First-principles data

* B18H16S2 (P21/c): diffusion Monte Carlo on cohesion (with LDA's fixed nodes, against r2SCAN) diffusion Monte Carlo correction to the cohesive energy -0.09 eV atom⁻¹
* LiScSi2O6 clinopyroxene (C2/c): diffusion Monte Carlo on cohesion (with LDA's fixed nodes, against r2SCAN) diffusion Monte Carlo correction to the cohesive energy 0.07 eV atom⁻¹